Simulation summary

amorphous InGaZnO4 (cooled at 3 K/ps), O atom (neighbours Ga at 1.83 Å (which has 4 O), Zn at 1.89 Å (4 O), Ga at 2.00 Å (4 O), In at 2.65 Å (6 O); 2.06 Å from the defect) at an O vacancy (charge +2; the missing O was bonded to 2 Ga and 1 Zn; nearest metals Ga at 1.9 Å, Zn at 1.9 Å, Ga at 2.0 Å, Zn at 3.2 Å and Zn at 3.3 Å)
functional: r2SCAN with half a core hole
remark: such values missed their lab check; a learned potential made the glass
defect-induced shift of the same atom's O K-edge onset: 0.69 eV
O K-edge NEXAFS centroid shift referenced to the same atom without the defect: 0.15 eV